## tetragonal B2 Ba1 Se4 (I4/m)
r2SCAN results
shear modulus: 9 GPa
Young's modulus: 23 GPa

## cubic rubidium lithium aluminum fluoride (Rb2LiAlF6) (Fm-3m)
r2SCAN results
shear modulus: 18 GPa
Young's modulus: 49 GPa

## trigonal rubidium zirconium fluoride (Rb2ZrF6) (P-3m1)
r2SCAN results
shear modulus: 15 GPa
Young's modulus: 38 GPa

## tetragonal copper zinc aluminum selenide (CuZn2AlSe4) (I-4)
r2SCAN+rVV10 results
shear modulus: 30 GPa
Young's modulus: 80 GPa